Compound	Case	Method	Remark	Result
amorphous HfO2 with 6.7 OH per 100 Å² of surface	reaction C7H5O2* + H* → PhCOOH at a full inhibitor layer of benzoic acid (bound by PhCOOH + OH* → C7H5O2* + H2O; 5.0 per nm²), simulation cell cross-section 1.19 nm²	r²SCAN+rVV10	one patch of a glass that a learned potential made	d_TS(H–O) of the bond formed in the reaction 1.07 Å; d_TS(O–H) of the bond cleaved in the reaction 1.46 Å; O-Hf interatomic distance at the TS geometry (shorter of two bonds broken in the reaction) 2.34 Å; longer of the two scissile O–Hf bond lengths in the TS geometry 3.48 Å; lower bound on ν_imag of the transition state 467 cm-1; ZPE correction to the barrier -0.10 eV
methylated amorphous SiO2 (a model of SiOCH), with 2.8 Si-CH3 and 1.4 OH per nm², carrying the product of O-H* + Ru(acac)2(CO)2 → O-Ru(acac)(CO)2* + Hacac	H2 adsorbed, simulation cell cross-section 1.45 nm²	transition-state theory on HSE06-D3(BJ)//r²SCAN+rVV10	not checked against measurements; one patch of a glass that a learned potential made; the slab may have a lower form	Arrhenius E_a for molecular desorption at 250 °C 0.27 eV; common logarithm of k_des in s⁻¹ for the molecularly adsorbed species leaving intact at 150 °C 12.2; common logarithm of k_des in s⁻¹ for the molecularly adsorbed species leaving intact at 250 °C 12.9